1. In4GaAs5 [C2]: HSE06 calculated direct gap E$_g$^dir 0.46 eV, calculated band-gap energy (incl. SOC) 0.35 eV, ρ 5.50 g/cm³, energy relative to the most stable decomposition products 10 meV atom⁻¹ [experimental value: Ga0.2In0.8As (alloy, F-43m): band gap 0.51 eV (film, 300 K, direct, epitaxial single crystal on (100) GaAs, n = 1e17 to 1e18 cm-3, electroreflectance), band gap 0.51 eV (film, 300 K, direct; epitaxial single crystal on (100) GaAs, n = 1e17-1e18 cm-3, electroreflectance)]
2. Ge$_5$TeS$_9$ [P-4]: r2SCAN calculated bandgap 2.09 eV
3. LaTaO$_4$ [P2/c]: HSE06, of the electrons alone, at long wavelengths optical anisotropy Δn 0.109, refr. index 2.020
4. La$_7$Ti$_8$Sb$_8$AsO$_{48}$ [P3]: HSE06, of the electrons alone, at long wavelengths refr. index 1.981, optical anisotropy Δn 0.165
5. Sr2CrWO6 [I4/m]: r2SCAN atomic volume 12.0 Å^3/atom
6. YTiGe [P4/nmm]: r2SCAN total magnetic moment per atom 0.16 Bohr magnetons per atom
7. Ti$_3$Ta$_{18}$Nb$_3$Hg$_5$Cd [Cmm2]: r2SCAN shear elastic modulus 43 GPa, Young's modulus (Y) 117 GPa
8. V5GaC2 [Immm], (011) surface: r2SCAN E$_{surf}$ 2.60 J m-2